Calculated properties

r²SCAN run on wurtzite Zn0.67Mg0.33O doped with Sn (2.08% of cation sites), charge-compensated by cation vacancies (2.08% of cation sites), σ = 0, Zn30Mg16SnO48 SQS (one configuration), homogeneous P reversal, wurtzite → h-BN-like → inverted wurtzite (remark: the same calculation in r2SCAN+rVV10 missed its lab check; real films switch at far lower fields) finished: intrinsic E_c from the steepest slope of the path (forward) = 6.0 MV/cm, intrinsic coercive field from the maximum slope of the switching path, backward = 7.1 MV/cm
LDA run on Gd- and Nb-codoped o-ZrO2 (Pca2₁), Gd at 12.5% and Nb at 12.5% of the cation sublattice, σ = 0, one Zr24Gd4Nb4O64 SQS supercell, coherent polarization reversal with polar/spacer layer exchange (remark: the same calculation in r2SCAN+rVV10 missed its lab check; real films switch at far lower fields) finished: intrinsic E_c from the steepest slope of the path (forward) = 8.7 MV/cm, intrinsic coercive field from the maximum slope of the switching path, backward = 8.8 MV/cm
r²SCAN run on wurtzite GaN with Lu on 16.7% of the cation sites, stress-free, one quasi-random Ga40Lu8N48 cell, uniform polarization reversal through the layered hexagonal structure (remark: the same calculation in r2SCAN+rVV10 missed its lab check; real films switch at far lower fields) finished: intrinsic E_c from the steepest slope of the path (forward) = 31.3 MV/cm, intrinsic coercive field from the maximum slope of the switching path, backward = 31.1 MV/cm
LDA run on polar orthorhombic (Pca21) HfO2 with Mg on 3.12% of the cation sites and compensating vacancies on 1.56% of the O sites, (001) film at +1% biaxial strain, one quasi-random Hf31MgO63 cell, uniform polarization reversal through the tetragonal structure (remark: the same calculation in r2SCAN+rVV10 missed its lab check; the tetragonal structure is distorted; real films switch at far lower fields) finished: intrinsic E_c from the steepest slope of the path (forward) = 16.4 MV/cm, intrinsic coercive field from the maximum slope of the switching path, backward = 14.5 MV/cm
r²SCAN run on polar orthorhombic (Pca21) HfO2 with Pb on 3.12% of the cation sites and compensating vacancies on 1.56% of the O sites, stress-free, one quasi-random Hf31PbO63 cell, uniform polarization reversal with the polar and spacer layers swapping roles (remark: the same calculation in r2SCAN+rVV10 missed its lab check; another path to the same state is lower; real films switch at far lower fields) finished: intrinsic E_c from the steepest slope of the path (forward) = 17.8 MV/cm, intrinsic coercive field from the maximum slope of the switching path, backward = 13.0 MV/cm
PBEsol run on Hf0.5Zr0.5O2:(Y,F) in the polar Pca2₁ phase, 6.25% cation-site Y and 3.12% anion-site F, cell relaxed to zero stress, single Hf15Zr15Y2O62F2 SQS, all units switched together through Pbcm, oxygen penetrating the cation planes (remark: the same calculation in r2SCAN+rVV10 missed its lab check; real films switch at far lower fields) finished: intrinsic E_c from the steepest slope of the path (forward) = 15.7 MV/cm, intrinsic coercive field from the maximum slope of the switching path, backward = 15.7 MV/cm
PBEsol run on wurtzite GaN doped with 16.7% Sc on the cation sites, film orientation (0001), biaxial strain +3%, one Ga40Sc8N48 SQS, switching path: uniform, via layered hexagonal (remark: the same calculation in r2SCAN+rVV10 missed its lab check; real films switch at far lower fields) finished: intrinsic E_c from the steepest slope of the path (forward) = 23.4 MV/cm, intrinsic coercive field from the maximum slope of the switching path, backward = 23.4 MV/cm
r²SCAN run on polar orthorhombic (Pca21) HfO2 with B on 6.25% of the cation sites and compensating vacancies on 1.56% of the O sites, stress-free, one quasi-random Hf30B2O63 cell, uniform polarization reversal with oxygen crossing the cation planes, through Pbcm (remark: the same calculation in r2SCAN+rVV10 missed its lab check; real films switch at far lower fields) finished: intrinsic E_c from the steepest slope of the path (forward) = 37.8 MV/cm, intrinsic coercive field from the maximum slope of the switching path, backward = 25.1 MV/cm
r²SCAN run on wurtzite Al0.67Sc0.33N doped with Ge (6.25% of cation sites), charge-compensated by cation vacancies (2.08% of cation sites), σ = 0, Al28Sc16Ge3N48 SQS (one configuration), homogeneous P reversal, wurtzite → h-BN-like → inverted wurtzite (remark: the same calculation in r2SCAN+rVV10 missed its lab check; real films switch at far lower fields) finished: intrinsic E_c from the steepest slope of the path (forward) = 15.8 MV/cm, intrinsic coercive field from the maximum slope of the switching path, backward = 16.7 MV/cm
LDA run on Sc-doped wurtzite GaN (50% of cations replaced), dopants in full columns along [0001], stress-free Ga24Sc24N48 supercell, coherent polarization reversal via the layered hexagonal structure (remark: the same calculation in r2SCAN+rVV10 missed its lab check; real films switch at far lower fields) finished: intrinsic E_c from the steepest slope of the path (forward) = 8.6 MV/cm, intrinsic coercive field from the maximum slope of the switching path, backward = 8.6 MV/cm
PBEsol run on wurtzite AlN doped with 4.17% B on the cation sites, film orientation (0001), biaxial strain +3%, one Al46B2N48 SQS, switching path: uniform, via layered hexagonal (remark: the same calculation in r2SCAN+rVV10 missed its lab check; real films switch at far lower fields) finished: intrinsic E_c from the steepest slope of the path (forward) = 22.9 MV/cm, intrinsic coercive field from the maximum slope of the switching path, backward = 22.9 MV/cm
r2SCAN+rVV10 run on polar orthorhombic ZrO2 (space group 29) with cation-site Ba at 3.12% and compensating O vacancies on 1.56% of the O sublattice, Zr31BaO63 SQS (one configuration), (001) film strained biaxially by -2%, collective polarization reversal with role reversal of polar and spacer layers (remark: this method missed its lab check; real films switch at far lower fields) finished: intrinsic E_c from the steepest slope of the path (forward) = 11.1 MV/cm, intrinsic coercive field from the maximum slope of the switching path, backward = 8.1 MV/cm
r2SCAN+rVV10 run on polar orthorhombic ZrO2 (space group 29) with cation-site Gd at 6.25% and compensating O vacancies on 1.56% of the O sublattice, biaxially strained (0%) (111) film, single Zr30Gd2O63 SQS, coherent polarization reversal through the tetragonal structure (remark: this method missed its lab check; real films switch at far lower fields) finished: intrinsic E_c from the steepest slope of the path (forward) = 7.1 MV/cm, intrinsic coercive field from the maximum slope of the switching path, backward = 4.7 MV/cm
LDA run on polar orthorhombic ZrO2 (space group 29) with cation-site Ba at 3.12% and compensating O vacancies on 1.56% of the O sublattice, cell relaxed to zero stress, single Zr31BaO63 SQS, all units switched together through Pbcm, oxygen penetrating the cation planes (remark: the same calculation in r2SCAN+rVV10 missed its lab check; real films switch at far lower fields) finished: intrinsic E_c from the steepest slope of the path (forward) = 15.0 MV/cm, intrinsic coercive field from the maximum slope of the switching path, backward = 15.0 MV/cm
r²SCAN run on Hf0.5Zr0.5O2:Ti (Pca2₁, Ti on 3.12% of cation sites), stress-free, one Zr16Hf15TiO64 SQS, homogeneous ferroelectric reversal along the tetragonal-mediated path (remark: the same calculation in r2SCAN+rVV10 missed its lab check; real films switch at far lower fields) finished: intrinsic E_c from the steepest slope of the path (forward) = 13.3 MV/cm, intrinsic coercive field from the maximum slope of the switching path, backward = 12.7 MV/cm
PBEsol run on wurtzite-structure ZnO, (0001) film, +3% biaxial strain, homogeneous polarization switching via the h-BN-like structure (remark: the same calculation in r2SCAN+rVV10 missed its lab check; real films switch at far lower fields) finished: intrinsic E_c from the steepest slope of the path (forward) = 15.5 MV/cm, intrinsic coercive field from the maximum slope of the switching path, backward = 15.5 MV/cm